Calculated properties

tungsten carbide (space group P-6m2, No. 187), WC-type structure, in shear on (10-10) along [0001], other stresses relaxed; r2SCAN (remark: not checked against measurements); critical engineering shear strain at the stress peak 15.1 %
phosphorus (space group Cmce, No. 64), black-phosphorus-type structure, axes a < c < b, in shear on (010) along [101], other stresses relaxed; optB88-vdW (remark: not checked against measurements); critical engineering shear strain at the stress peak 14 %